{"compound": "IrAsSe", "space_group": "Pca2_1, #29", "system": "193Ir nuclear gamma resonance (NGR) spectrum", "method": "r2SCAN", "quadrupole splitting ΔE_Q of Ir [mm/s]": -0.93, "principal component of the electric field gradient at the iridium site [×10²¹ V/m²]": -6.01, "Ir-site field-gradient asymmetry parameter": 0.22}
{"compound": "film of Al(111) on lithium niobate-structured LiTaO3(11−20)", "method": "r2SCAN+rVV10 with HSE06 band edges", "Schottky barrier Φ_n [eV]": 0.68}
{"compound": "Hf4CoRh3", "space_group": "I4/mmm, #139", "method": "r2SCAN with spin–orbit coupling", "magnetocrystalline anisotropy coefficient [MJ/m³]": 0.075, "E_MCA [meV per magnetic atom]": 0.064}
{"compound": "BaCaMnSe3", "space_group": "Cmcm, #63", "method": "r2SCAN with spin–orbit coupling", "magnetocrystalline anisotropy coefficient [MJ/m³]": 0.0084, "E_MCA [meV per magnetic atom]": 0.0086}
{"compound": "NiRhPt2", "space_group": "P4/mmm, #123", "method": "r2SCAN with spin–orbit coupling", "E_MCA [meV per magnetic atom]": 1.0}
{"compound": "Rh2SbO6", "space_group": "P4_2/mnm, #136", "method": "r2SCAN", "stiffness constant D in the magnon dispersion E = Dq² [meV Å²]": 233, "exchange stiffness constant A_ex [pJ/m]": 0.93}
{"compound": "AlGaN2(0001) contacted by Ni", "method": "r2SCAN", "interface energy [J/m2]": 1.41}
{"compound": "epsilon-Ag2V4O11", "space_group": "C2/m", "system": "C on O's site, site 4i at 0.32 0 0.36", "method": "DD-RSH-CAM", "(4+/3+) CTL above the VBM [eV]": 0.93}
{"compound": "cubic PbSe(110) covered by cubic Ir3Ge7(110)", "method": "r2SCAN+rVV10 with HSE06 band edges", "remark": "this method failed a lab check: a barrier's change between two metals on one substrate", "Schottky barrier Φ_n [eV]": -0.06}
{"compound": "MgRhAsO6", "space_group": "P-31c, #163", "method": "r2SCAN shifted to the HSE06 gap", "static refractive index n(0)": 3.73, "electronic part of the relative permittivity (ε_el)": 14.5, "index of refraction at 589 nm": 1.61, "birefringence in the long-wavelength limit": 1.604, "birefringence at 589 nm": 1.369, "E_onset (direct absorption, α = 1/μm) [eV]": 1.07}
{"compound": "CrFeRh", "space_group": "P-6m2, #187", "method": "r2SCAN with spin–orbit coupling", "orbital moment μ_L of Cr for spins parallel to the c axis [μ_B]": 0.008, "orbital moment μ_L of Fe for spins parallel to the c axis [μ_B]": 0.054, "local orbital moment on Cr for spin quantisation along the a axis [μ_B]": -0.005, "local orbital moment on Fe for spin quantisation along the a axis [μ_B]": 0.054}
{"compound": "Y4GeO8", "space_group": "Pnma, #62", "system": "Sb incorporated on the Ge sublattice (Sb_{Ge}), in the growth that favours it most", "method": "r2SCAN with HSE06 band edges", "E_form at the VBM (q = +1) [eV]": -0.32, "E_form at the VBM (q = 0) [eV]": 1.92}